DFT results

HSE06 gives ordered Mg0.5Cd0.5AgScTe3 (P1) (remark: doubtful: it includes the strain energy of another functional's geometry) a mixing energy relative to MgAgScTe3 and CdAgScTe3 in the Cm structure of 0.107 meV atom⁻¹.